DFT results

formula  space group  case  method  remark  magnetic moment [μ_B/atom]
Co3Zn  #166  -  hybrid DFT (HSE06)  -  1.38
NbO4V  #35  (010) surface plane, thickness t = 10.0 Å  BEEF-vdW  -  0.29
Fe2NiPt  #139  -  DFT (r2SCAN)  -  1.76
Hf2MnO3  P-62c  -  HSE03  -  0.53
Rb2CrCl4  I4/mmm  (100) surface, 9.9 Å film  vdW-DF-cx  -  0.57
CaMnNiP2  #119  (100) surface plane, thickness t = 7.5 Å  DFT (PBEsol)  -  0.30
CoPt5  #65  -  DFT (PBEsol)  -  0.56
FePt4  #87  -  HISS  doubtful: the cells may be in different spin or electronic states, so their differences needn't come from the stated change  1.05
AgNiPt4  #123  -  DFT (r2SCAN)  -  0.31
CeGe2Ir2  #129  (100) surface plane, thickness t = 4.2 Å  DFT (r2SCAN)  -  0.11
CoRh  #10  (001) surface plane, thickness t = 6.3 Å  DFT (PBEsol)  -  1.10
La3FeC3  Cmcm  (100) surface, 8.6 Å film  HSE03  -  0.36
FeZn2  #139  (110) surface plane, thickness t = 9.1 Å  DFT (LDA)  -  0.80
D03 Mg3Tb  -  -  v2-sregTM  -  1.45
Cu2NiPt  #99  -  rVV10  doubtful  0.09
CoFePt  #187  (11-20) surface plane, thickness t = 8.2 Å  DFT (r2SCAN)  -  1.79